DFT results

formula; symmetry; case; functional; remark; result
single F atom adsorbed on a free-standing 2H-MoS2 monolayer at +4% biaxial strain; -; -; r²SCAN+rVV10+SOC; "depends on the cell's size; such values missed their lab check"; "E(-/0) - E_VBM 0.90 eV; E_CBM - E(-/0) -0.03 eV; vacuum-referenced (0/-1) charge transition level -5.00 eV"
alpha-quartz SiO2; P3221; Al on Si's site next to As on Si's site, net spin 1 μB at charge +1 and 0 μB at charge 0; r²SCAN; this method missed its lab check; "E(0/+) - E_VBM 0.01 eV; E_CBM - E(0/+) 6.59 eV"